Computed values

Rb3AgTe in P63/m, no. 176, keeping the Cs3AgTe lattice; HSE06 hybrid DFT (remark: doubtful); density of states within about 0.2 eV of the Fermi level: 0.395 states/eV per atom
BaAg4La in F-43m, no. 216; HSE06 hybrid DFT; density of states within about 0.2 eV of the Fermi level: 0.680 states/eV per atom
CuGaW2O6 in R3, no. 146, +1.6% biaxial strain parallel to (0001), zero out-of-plane strain; r2SCAN+SOC; density of states within about 0.2 eV of the Fermi level: 0.531 states/eV per atom; energy relative to the unstrained cell: 7.128 meV/atom; mean in-plane stress, positive in tension: 6.420 GPa
Y2C in Cmcm, no. 63; r2SCAN meta-GGA; density of states within about 0.2 eV of the Fermi level: 0.719 states/eV per atom; energy relative to the R-3m structure: 86.96 meV/atom